[r2SCAN+rVV10] Ga3Se4 in P2/m: calculated density = 4.90 g/cm^3, E_hull (compound itself excluded from the hull) = 29 meV per atom, atomization energy per atom = 3.50 eV atom⁻¹
[r2SCAN+rVV10] TlGaSe2 in Cc, (001) surface: γ_surf = 0.24 J/m2
[DFT (PBEsol)] Lu₂FeCoC₂ in No. 132: maximum on-site magnetic moment = 0.96 μB, μ_0M_s = 0.00 T, absolute value of the spin polarization at E_F = 0.00 %, magnetic energy difference ΔE = E_other − E_FM (lowest-energy other order) = -10 meV per magnetic atom
[DFT (r2SCAN)] LaMnCoSi₂ in No. 129, (103) face: γ_surf = 1.30 J/m2
[hybrid DFT (HSE06)] Mg₂ZnO₃ in No. 71: theoretical band-gap energy = 4.76 eV
[r2SCAN+U] K₂Mn₃F₉ in No. 65: compression modulus = 83 GPa
[DFT (r2SCAN)] ScTi2N2 in Immm: theoretical band-gap energy = 0.00 eV
[DFT (r2SCAN)] YBC in No. 63: volume per atom = 13.0 Å³/atom
[r2SCAN+rVV10] NiCuAuSe in No. 65: volume per atom = 15.9 Å³/atom
[r2SCAN+U] CuTiF₆ (copper(II) hexafluorotitanate) in No. 2: maximum on-site magnetic moment = 0.83 μB, μ_0M_s = 0.00 T, magnetic energy difference ΔE = E_other − E_FM (lowest-energy other order) = -1 meV per magnetic atom
[DFT (r2SCAN)] BeNb₃O₆ in No. 36: compression modulus = 154 GPa
[r2SCAN+rVV10] Nb₂SiO₇ in No. 4, without spin polarization: volume per atom = 13.2 Å³/atom
[r2SCAN+rVV10] Ir₂Sb₃O₄ in No. 14, without spin polarization: volume per atom = 14.8 Å³/atom
[r2SCAN+rVV10] Ni₃P₄ in No. 31, without spin polarization: formation energy per atom = -0.40 eV atom⁻¹
[r2SCAN+U] CuZnNiO₃ in No. 5: calculated density = 6.81 g/cm^3, E_hull (compound itself excluded from the hull) = 74 meV per atom
[DFT (r2SCAN)] Ta3Fe3BiSb2 in P3m1, (11-20) surface, no spin: γ_surf = 2.10 J/m2